Calculated properties

Compound, Case, Theory, Remark, p-orbital spin population in the atom's PAW sphere [electrons]
monoclinic hafnium(IV) oxide, "Mg_Hf–W_Hf pair, charge +1, spin 1/2, about C1 symmetry, nucleus: O with 1 Mg at 2.16 Å and 2 Hf at 2.17 to 2.24 Å, with the most spin", HSE06 hybrid DFT, this charge is never the stable one, 0.692